DFT results

## clean (110) facet of Mo, reaction [C4H10O3P]* + Mo(CO)6 → [C4H10O3P]Mo(CO)5* + CO at a full inhibitor layer of butylphosphonic acid (bound by BuPO3H2 → PC4H10O3* + ½ H2; 5.9 per nm²), supercell area 1.54 nm², p_gas = 10 Pa
transition-state theory on rev-vdW-DF2//r²SCAN+rVV10 results
remark: not checked against measurements; from a constrained structure, not a true saddle; its electronic state is in doubt; with estimated vibrations
activation energy for reaction out of the adsorbed state from the Arrhenius equation at 250 °C: 6.16 eV
base-10 logarithm of the unimolecular rate constant from the adsorbed state in s⁻¹ at 250 °C: -50.4

## amorphous Si3N4 with 4.3 NH2 and 4.3 NH per nm², reaction Mo(PhEt)2 → Mo(PhEt)* + PhEt (Mo(PhEt)2 = bis(ethylbenzene)molybdenum), 1.16 nm² cell, gas at 10 Pa
transition-state theory on optB88-vdW//r²SCAN+rVV10 results
remark: r2SCAN+rVV10 missed its lab check on sticking probabilities; a lower path may exist; an upper limit; crowded by its periodic images; from a constrained structure, not a true saddle; its edge-sharing tetrahedra may be unusually reactive; one patch of a glass that a learned potential made; the slab has a lower form; with estimated vibrations
activation energy for reaction out of the adsorbed state from the Arrhenius equation at 250 °C: 1.78 eV
base-10 logarithm of the unimolecular rate constant from the adsorbed state in s⁻¹ at 250 °C: -6.1

## amorphous WO3 with 4.1 OH per nm² (a model of tungsten's native oxide), carrying the product of O-H* + Ru(EtCp)2 → O-Ru(EtCp)* + EtCpH, reaction Ru(EtCp)* + H2 → RuH(EtCp)* + H* (with that H on an atom that held the fragment), 1.46 nm² cell, gas at 10 Pa
transition-state theory on rev-vdW-DF2//r²SCAN+rVV10 results
remark: not checked against measurements; may be too low, as electrons probably enter the slab's coarsely sampled conduction band; one patch of a glass that a learned potential made
activation energy for reaction out of the adsorbed state from the Arrhenius equation at 250 °C: 1.16 eV
base-10 logarithm of the unimolecular rate constant from the adsorbed state in s⁻¹ at 250 °C: 1.9
log10 kr (reverse reaction, kr in s⁻¹) at 250 °C: 9.5
log10(r_fwd / s⁻¹) per site at 250 °C, reverse reaction neglected: -5.9

## amorphous SiO2 with 4.1 OH/nm², reaction O-H* + Ru(EtCp)2 → O-Ru(EtCp)* + EtCpH (Ru(EtCp)2 = bis(ethylcyclopentadienyl)ruthenium) at a full inhibitor layer of dichlorodimethylsilane (bound by SiMe2Cl2 + H* → SiC2H6Cl* + HCl; 2.8 per nm²), less one molecule per cell,, supercell area 1.45 nm², p_gas = 10 Pa
transition-state theory on ωB97M-V//r²SCAN+rVV10 results
remark: not checked against measurements; one patch of a glass that a learned potential made; the slab has a lower form; with estimated vibrations
activation energy for reaction out of the adsorbed state from the Arrhenius equation at 250 °C: 2.80 eV
base-10 logarithm of the unimolecular rate constant from the adsorbed state in s⁻¹ at 250 °C: -15.9
log10 kr (reverse reaction, kr in s⁻¹) at 250 °C: 5.8
activation energy from the local Arrhenius slope for gaseous product desorption at 250 °C: 0.72 eV
decadic logarithm of the rate constant for release of the gaseous product from the surface in s⁻¹ at 250 °C: 10.8
decadic logarithm of the reaction probability per incident molecule at 250 °C: -25.7